First-principles data

RPBE gives silicon at the coincidence-lattice interface between the (111) face of Ir and the (001) face of TiN (Γ = 1/1.02 atoms/nm², 16:11 interface supercell, twisted by 4.3°, TiN lattice strained 3.6% and 0.3%) (remark: not checked against measurements; an idealized interface, with no sites tried inside the TiN) a solute binding energy at the most stable site relative to a substitutional site in bulk Ir, negative if bound of -0.57 eV.

DFT (PBEsol) gives Cr at the fcc Ir Σ5 (310)[001] symmetric tilt GB (one segregated atom for every 0.94 nm² of boundary) (remark: the same calculation in r2SCAN missed its lab check) a solute binding energy at the most stable site relative to a substitutional site in bulk Ir, negative if bound of -0.16 eV.